DFT results

Task: estimate the HISS+SOC result for the BiBaS2F(100) surface (P4/nmm) (8.4 Å thick).
Answer: calculated electronic band gap 1.80 eV

Task: estimate the PBEsol+DMFT result for V3Ta3SiGe2 (P-62m).
Answer: calculated electronic band gap 0.00 eV

Task: estimate the HSE06 hybrid DFT result for ScK2SbTe4 (P2/m).
Answer: calculated electronic band gap 1.67 eV

Q: What does HSE06 hybrid DFT give for Hg2CdSe2Te (Cmc21)?
A: The calculated electronic band gap is 0.45 eV.